Simulation summary

Ni + Tl system (two neutral atoms in free space), head-on impact, CM-frame energies, lowest electronic state obtained by scalar-relativistic r²SCAN (remark: not checked against measurements; lacks spin-orbit coupling, which matters here) => distance of closest approach (at 1 eV) 1.920 Å, distance of closest approach (at 3 eV) 1.808 Å, distance of closest approach (at 10 eV) 1.619 Å, distance of closest approach (at 30 eV) 1.402 Å, distance of closest approach (at 100 eV) 1.138 Å
an isolated pair of neutral P and K atoms, lowest electronic state found, head-on collision, by centre-of-mass energy by scalar-relativistic PBE0 (remark: not checked against measurements) => distance of closest approach (at 1 eV) 2.100 Å, distance of closest approach (at 3 eV) 1.844 Å, distance of closest approach (at 10 eV) 1.502 Å, distance of closest approach (at 30 eV) 1.232 Å, distance of closest approach (at 100 eV) 0.957 Å, distance of closest approach (at 300 eV) 0.678 Å
Mg + Fe system (two neutral atoms in free space), head-on impact, CM-frame energies, lowest electronic state obtained by scalar-relativistic LDA (remark: not checked against measurements) => distance of closest approach (at 1 eV) 1.841 Å, distance of closest approach (at 3 eV) 1.657 Å, distance of closest approach (at 10 eV) 1.371 Å, distance of closest approach (at 30 eV) 1.122 Å, distance of closest approach (at 100 eV) 0.869 Å, distance of closest approach (at 300 eV) 0.634 Å
Ne + Pb system (two neutral atoms in free space), head-on impact, CM-frame energies, lowest electronic state obtained by scalar-relativistic Hartree-Fock (remark: not checked against measurements; lacks spin-orbit coupling, which matters here) => distance of closest approach (at 1 eV) 2.169 Å, distance of closest approach (at 3 eV) 1.866 Å, distance of closest approach (at 10 eV) 1.556 Å, distance of closest approach (at 30 eV) 1.295 Å, distance of closest approach (at 100 eV) 1.024 Å
Nb + Cs system (two neutral atoms in free space), head-on impact, CM-frame energies, lowest electronic state obtained by scalar-relativistic LDA (remark: not checked against measurements) => distance of closest approach (at 1 eV) 2.172 Å, distance of closest approach (at 3 eV) 2.029 Å, distance of closest approach (at 10 eV) 1.805 Å, distance of closest approach (at 30 eV) 1.555 Å, distance of closest approach (at 100 eV) 1.255 Å, distance of closest approach (at 300 eV) 0.975 Å
Ga + Rb system (two neutral atoms in free space), head-on impact, CM-frame energies, lowest electronic state obtained by scalar-relativistic LDA (remark: not checked against measurements) => distance of closest approach (at 1 eV) 2.241 Å, distance of closest approach (at 3 eV) 2.000 Å, distance of closest approach (at 10 eV) 1.674 Å, distance of closest approach (at 30 eV) 1.376 Å, distance of closest approach (at 100 eV) 1.068 Å, distance of closest approach (at 300 eV) 0.821 Å
an isolated pair of neutral Se and Cd atoms, lowest electronic state found, head-on collision, by centre-of-mass energy by scalar-relativistic LDA (remark: not checked against measurements) => distance of closest approach (at 1 eV) 1.868 Å, distance of closest approach (at 3 eV) 1.774 Å, distance of closest approach (at 10 eV) 1.597 Å, distance of closest approach (at 30 eV) 1.380 Å, distance of closest approach (at 100 eV) 1.121 Å, distance of closest approach (at 300 eV) 0.895 Å
Fe + Au system (two neutral atoms in free space), head-on impact, CM-frame energies, lowest electronic state obtained by scalar-relativistic LDA (remark: not checked against measurements) => distance of closest approach (at 1000 eV) 0.650 Å, distance of closest approach (at 3000 eV) 0.4735 Å
Ni + Nb system (two neutral atoms in free space), head-on impact, CM-frame energies, lowest electronic state obtained by scalar-relativistic ωB97M-V (remark: not checked against measurements) => distance of closest approach (at 1 eV) 1.707 Å, distance of closest approach (at 3 eV) 1.605 Å, distance of closest approach (at 10 eV) 1.432 Å, distance of closest approach (at 30 eV) 1.240 Å, distance of closest approach (at 100 eV) 1.009 Å, distance of closest approach (at 300 eV) 0.801 Å
homonuclear pair of neutral bromine atoms in isolation, head-on impact, CM-frame energies, lowest electronic state obtained by scalar-relativistic CCSD(T) (remark: not checked against measurements) => distance of closest approach (at 1000 eV) 0.615 Å
Mg + Ba system (two neutral atoms in free space), head-on impact, CM-frame energies, lowest electronic state obtained by scalar-relativistic r²SCAN (remark: not checked against measurements) => distance of closest approach (at 1 eV) 2.554 Å, distance of closest approach (at 3 eV) 2.188 Å, distance of closest approach (at 10 eV) 1.786 Å, distance of closest approach (at 30 eV) 1.444 Å, distance of closest approach (at 100 eV) 1.064 Å, distance of closest approach (at 300 eV) 0.786 Å
Cr + Lu system (two neutral atoms in free space), head-on impact, CM-frame energies, lowest electronic state obtained by scalar-relativistic r²SCAN (remark: not checked against measurements) => distance of closest approach (at 1000 eV) 0.620 Å, distance of closest approach (at 3000 eV) 0.4475 Å